Simulation summary

S3 Sr1 (010) (No. 41), film thickness 8.1 Å by MACE-MPA-0 (machine-learned potential) => surface energy 0.25 J/m2
Ba2 Cu1 O8 P2 (001) (No. 12), film thickness 19.8 Å by DFT (r2SCAN) (remark: not the ground state) => surface energy 0.37 J/m2